First-principles data

At the HSE06 level, an O vacancy near the interface of monoclinic ZrO2(001) on amorphous SiO2 (4.6 Å into the amorphous SiO2 from interface 2, at a site bonded to 2 Si) (remark: one site in one model; shallow levels aren't counted) shows a most stable charge state for EF at the valence band maximum of monoclinic ZrO2 of 2 e and a thermodynamically stable charge q with EF at EC of monoclinic ZrO2 of 0.00 e.
At the r²SCAN level, an O atom (bonded to 3 In and 1 Zn; 2.46 Å from the defect) at an O vacancy (charge +2; the missing O was bonded to 3 In and 1 Zn; nearest metals In at 2.0 Å, Zn at 2.2 Å, In at 2.2 Å, In at 2.9 Å and Zn at 3.1 Å) in amorphous In-Ga-Zn oxide (In:Ga:Zn = 10:1:1) (remark: such values missed their lab check; a learned potential made the glass; includes a lasting rearrangement of the glass) shows a ¹⁷O QCC (C_Q) of 3.44 MHz and a quadrupolar asymmetry parameter ηQ of 0.89.
At the G0W0@ωB97X-D3(BJ)//ωB97X-D3(BJ) level, gaseous Al(vinyl) (name: vinylaluminium) (remark: not checked against measurements) shows a BE of occupied level 2 (levels counted from the highest, degeneracies grouped) of 10.4 eV, a BE of occupied level 3 (levels counted from the highest, degeneracies grouped) of 11.8 eV, a BE of occupied level 4 (levels counted from the highest, degeneracies grouped) of 14.0 eV, a BE of occupied level 5 (levels counted from the highest, degeneracies grouped) of 16.0 eV, a BE of occupied level 6 (levels counted from the highest, degeneracies grouped) of 18.8 eV and a BE of occupied level 7 (levels counted from the highest, degeneracies grouped) of 24.1 eV.
According to DD-r2SCAN, Nb_Ga in zinc blende gallium(III) phosphide (total magnetic moment 2 μB for q = 0 and 1 μB for q = -1) (remark: the spin is unsure; such values missed their lab check) has a lattice relaxation energy in charge state 0, starting from the relaxed structure of charge state -1 of 0.08 eV, a HR factor, q = 0, starting at the q = -1 geometry of 3.1, an effective mode energy in charge state 0, one-dimensional 0/-1 configuration coordinate of 23 meV, a lattice relaxation energy in charge state -1, starting from the relaxed structure of charge state 0 of 0.08 eV, a HR factor, q = -1, starting at the q = 0 geometry of 3.0 and an effective mode energy in charge state -1, one-dimensional 0/-1 configuration coordinate of 23 meV.
According to rev-vdW-DF2, the reaction SiIOC(CH3)(CHC(CH3)(O))* → SiOC(CH3)(CHC(CH3)(O))* + I* on Sc/Si-terminated ScSi(010) (axes c < a < b) (remark: this method missed its lab check) has a reaction barrier measured from the adsorbed reactant of 0.06 eV.
According to r2SCAN ΔSCF on r2SCAN+rVV10 geometries, a Hf atom (in C4H12HfN2; bonded to 2 N, and to N of the surface) of the adsorbed product of the step Hf(NMe2)3* → Hf(NMe2)2* + NMe2* (earlier: Hf(NMe2)4 dissociates at its bond to NMe2) on clean (100)-oriented TiN surface (θ = 0.86 nm⁻²) (remark: its lab check passed, but had no case like this; the program warned about the relaxation's electronic state; its calibration, in a metal, may not carry over; the product may have lower forms; less sure for a transition metal in a compound) has a Hf 4f7/2 core-level binding energy relative to EF (calibrated against one experimental peak) of 14.79 eV.
At the HSE06//r2SCAN+rVV10 level, the removal of one surface atom as NH3(g) on GaN(0001), with NH2 on three in four of the top Ga atoms and NH3 on the rest, after adsorbing 1.0 HCl per nm² (1.05 nm² cell) (remark: not checked against measurements; a rebuilt layer, which a real surface needn't reach; an upper bound; the polar slab has an unscreened field) shows a removal energy of the most easily removed site found, with surface species providing any ligands of 0.75 eV.
At the ωB97M-V/SMD//B3LYP-D4 level, the wet-etch step in which HCl in water breaks the Ga-N bond of the GaN cluster model GaCl2(H2O)-NH2 (via initial addition of the incoming ligand to the metal, 1 M etchant as a preformed complex, 3 added explicit waters) (remark: this method missed its lab check; the metal has fewer neighbors than in many solids, so may react far more easily than its film; the metal may hold too few waters; ωB97M-V's barriers on metals are below measured ones) shows an overall free-energy barrier ΔG‡ (25 °C, largest climb from the reactants or any earlier minimum) of 41.8 kJ/mol and a per-bond log10 TST rate (rate in s⁻¹) for 1 M preassociated etchant at T = 25 °C of 5.5.
According to binary-encounter-Bethe (BEB) theory on G0W0 levels//ωB97X-D3(BJ), gaseous NbF2Cl2 (name: dichlorodifluoroniobium) (remark: not checked against measurements) has a total electron-impact ionization cross section Q_ion(70 eV) of 13.0 Å², a total electron-impact ionization cross section Q_ion(100 eV) of 13.0 Å², a total electron-impact ionization cross section Q_ion(200 eV) of 10.7 Å², a total electron-impact ionization cross section Q_ion(500 eV) of 6.51 Å² and a total electron-impact ionization cross section Q_ion(1000 eV) of 4.01 Å².
At the HSE06 on r2SCAN geometries level, a Ga atom (bonded to 4 O at 1.85 to 1.87 Å) in amorphous In-Ga-Zn-O (In:Ga:Zn = 2:3:1) (defect-free, melt-quenched sample 4) (remark: such values missed their lab check; a learned potential made the glass; the sign means little, as η is near 1) shows a ⁷¹Ga NMR quadrupolar coupling parameter C_Q of 12.4 MHz.
At the HSE06 level, the Zr_Al-C_N associate in wurtzite aluminum nitride (charge -1, spin 1/2, about Cs symmetry, nucleus: Al with 4 N at 1.87 to 1.93 Å, 2.91 Å from the atom with the most spin, mean of 2 alike) shows a quadrupole coupling constant CQ(²⁷Al) of -2.71 MHz, an electric field gradient asymmetry parameter of 0.10, a spin density integrated over the atom's Voronoi cell of 0.050 electrons, a p-orbital spin population in the atom's PAW sphere of 0.004 electrons and a Nd↑ − Nd↓ in the atom's PAW sphere of 0.006 electrons.
According to PW6B95-D3(BJ)//ωB97X-D3(BJ), the insertion reaction Sn(CH3)4 + SiCl2 → Sn(SiCl2CH3)(CH3)3 in the gas phase (remark: the same calculation in ωB97M-V missed its lab check on activation energies) has a Δ‡H at 298 K (singlet PES, referenced to separated reactants) of 39.5 kJ/mol.
At the HSE06 level, vacancy-compensated Y-doped Hf0.75Zr0.25O2 (monoclinic, P21/c) with 12.5% Y on cation sites and 3.12% vacancies on O sites (stress-free, Hf21Zr7Y4O62 SQS supercell, one configuration) (remark: not checked against measurements) shows a calculated electronic band gap (counting any defect levels) of 5.20 eV.
According to r2SCAN with a full core hole, an O atom (neighbours In at 2.08 Å (which has 5 O), In at 2.12 Å (5 O), In at 2.12 Å (6 O); 2.32 Å from the defect) at an O vacancy (charge +2; the missing O was bonded to 3 In and 1 Ga; nearest metals In at 2.4 Å, In at 2.5 Å, In at 2.5 Å, Ga at 2.5 Å and Ga at 3.2 Å) in amorphous In-Ga-Zn-O (In:Ga:Zn = 1:4:1) (1 eV line broadening, absolute energy scale set by the measured peak of ZnO) (remark: such values missed their lab check; a learned potential made the glass; includes a lasting rearrangement of the glass) has an E_onset (O K-edge, σ = 0.25 Mb) of 531.63 eV, a normalized first moment of the O K-edge XAS spectrum over 528–548 eV of 538.03 eV, an O K-edge NEXAFS peak position (1st of 2) of 532.8 eV and a hν at the 2nd of 2 O K-edge absorption maxima of 539.0 eV.
According to r2SCAN+rVV10, a polar o-phase (Pca21) Hf0.5Zr0.5O2 (101) film with 8 layers of metal ions and vacuum on both sides (spontaneous polarization along c, Hf and Zr on alternating atomic planes, 2:1 F-for-O exchange, 2 O replaced per 37 Å² of each surface) (remark: not checked against measurements; it may have no barrier to the lower form; only metastable; the k-mesh can miss a band edge) has an ionisation potential at the positive polar surface of 8.57 eV and a depth of the conduction band minimum below the vacuum level of the positive polar face of 4.49 eV.
According to rev-vdW-DF2, adsorbed SiH2I on the silicon-terminated (10-12) surface of NbSi2 already bearing 3.9 N(CH3)2 per square nanometer (supercell area of 1.53 nm²) (remark: this method missed its lab check on clean surfaces; the layer rearranges into a higher form than its reference, and a lower one may exist; a bond is so stretched that an adsorbate may be little more than its pieces) has an E_ads − E_ads(clean surface), positive if weaker of 0.62 eV.
According to PBE0-D3(BJ)//ωB97X-D3(BJ), the reaction of InClI2 with HI to form InI3 and HCl in the gas phase has a ΔrH(298 K) of -31.7 kJ/mol.
At the HSE06 on r2SCAN geometries level, an O atom (bonded to 2 In and 2 Ga; 2.86 Å from the defect) at an O vacancy (charge 0; the missing O was bonded to 3 In and 1 Ga; nearest metals In at 1.7 Å, In at 2.0 Å, In at 2.4 Å, Ga at 2.4 Å and Ga at 3.4 Å) in amorphous indium-gallium oxide (1:1 In:Ga) (remark: such values missed their lab check; a learned potential made the glass) shows a ¹⁷O QCC (C_Q) of -2.20 MHz.
According to HSE06-D3(BJ)//r2SCAN+rVV10, the reaction Al(CH3)3(g) → Al(CH3)2* + CH3* (dissociative adsorption; the two halves go to neighbouring atoms of two dimers in one row) at whichever two nearby dimer atoms give the lowest path (bare Si and bare Si) on pristine Si(001)(2×1) (cell area 2.36 nm²) (remark: not checked against measurements; a state with two lone dangling bonds may have a lower, spin-polarized form) has a product energy relative to the isolated reactants of -2.64 eV.
At the harmonic transition-state theory on RPBE//rev-vdW-DF2 level, the SiH3CH2CHCH2* → CH2CHCH2* + SiH3* step on the Ni/Si-terminated NiSi(010) slab (bulk axes ordered b < a < c) (remark: a pose with a barely broken bond is lower; a much lower path may exist) shows a log10(k_rev/s⁻¹) at 300 °C, per site at unit coverages of 4.2.
According to r2SCAN on HSE06 geometries, the Si_Ge-Al_Ge associate in rutile germania (charge 0, spin 1/2, about Cs symmetry, nucleus: O with 3 Ge at 1.89 to 1.90 Å, 2.7 Å from the atom with the most spin, mean of 2 alike) has an e²qQ/h for ¹⁷O of 7.32 MHz and a spin density integrated over the atom's Voronoi cell of 0.025 electrons.
According to ωB97M-V//ωB97X-D3(BJ), gaseous SeMe(NEt2) (name: (diethylamido)(methyl)selenium) (remark: not checked against measurements; the ion is at best metastable) has an IE_ad of 7.15 eV.
According to PBE0-D3(BJ)/SMD//B3LYP-D4, the aqueous cleavage of the Si-N bond of Si(NH2)2(OH)-NHSiH3 (a cluster model of silicon nitride) by water (1 further explicit water, in pure water, associative path) (remark: this method missed its lab check; ωB97M-V's Si-N barriers are far below those from measured etch rates) has an overall free-energy barrier ΔG‡ (25 °C, largest climb from the reactants or any earlier minimum) of 66.8 kJ/mol and a log10 of the reaction rate per bond in 1/s from the Eyring equation for pure water at 25 °C of 1.1.
According to r2SCAN molecular dynamics, the recoil ejection of P from the surface of bare (110)-oriented InP surface (one trajectory, P atom with 3 P-In bonds to the surface, 0.01 Å down from the highest atom, given 6.967 eV at 50° from the outward surface normal, random unshadowed azimuth, cell area 1.47 nm², T = 0 K) has a maximum force opposing ejection of the P atom of 1.75 eV/Å, a phosphorus height increase Δh at peak force of 1.58 Å, a polar ejection angle θ as the P clears the surface of 66 degrees, an in-plane kinetic energy of P on leaving the surface of 0.83 eV, a total kinetic energy of the slab atoms at the moment the P comes clear of 0.78 eV and a max atomic displacement (slab atoms, at the time of P escape) of 0.71 Å.